Simulation summary

Within HSE06-D3(BJ)//r2SCAN+rVV10 with a CCSD(T) cluster correction, the etch step (*O)2SiF2 + Cl2(g) → (*O)SiClF2 + *OCl (Cl2 breaking the Si-O back bond; once the site has reacted with 1 HF) on α-cristobalite SiO2(101) with 4.9 F per nm² (1.63 nm² cell) (remark: r2SCAN+rVV10 missed its lab check on barriers; a higher saddle may lie on the way; a lower path may exist) is found to have an E$_{act}$ (adsorbed reactants → TS) of 3.34 eV, an E$_{TS}$ (relative to separated reactants) of 3.07 eV, an E$_{a}$,rev of 1.89 eV and an E$_{a}$,overall (largest value of later-state energy minus earlier-state energy) of 3.34 eV.

The reaction TiCl4 → TiCl3* + Cl* (dissociative adsorption) on bare β-Ga2O3(010) (1.37 nm² cell) was studied in ωB97M-V//r2SCAN+rVV10 (remark: r2SCAN+rVV10 missed its lab check on barriers; a higher saddle may lie on the way; a lower path may exist; other bonds change too; the saddle covers only a later part of the step), where its E$_{act}$, measured from the start of the reaction coordinate equals 0.01 eV and its TS energy vs. separated reactants equals -3.46 eV.

The etch step I(g) → I (on its neighbour Si and a further Si), with the surface's Si-Si parted (the first reaction of I• near the Si-Si back bond of (*Si)2(*SiH)SiI) on Si(100)-(2×1), with one H on each dimer atom (1.18 nm² cell) was studied in HSE06-D3(BJ)//r2SCAN+rVV10 (remark: this method missed its lab check on barriers; a barrierless path may exist; a lower path may exist; another bond may react more easily; semilocal DFT tends to lower or remove radicals' barriers; the gas has taken charge in one state, which semilocal DFT tends to put too low; the saddle may be that of another motion), where its E(TS) − E(adsorbed state) equals 0.21 eV.

Within PBE0-D3(BJ) on r2SCAN+rVV10 geometries, the reaction Si-O + H2 → Si-H + H-O of one molecule with one Si-O bond in amorphous ZrSiO4 (mean over 3 typical bonds) (remark: barely checked against measurements; a learned potential made the glass; probably about 0.2 eV too low, to judge by coupled cluster on molecules; the search is unsure in glasses with a metal; at some sites the attacked bond doesn't fully break; at some sites it includes the molecule's move from another atom, where it may react more easily) is found to have a barrier to reaction from the molecule's energetically most favourable state beside the bond of 2.37 eV.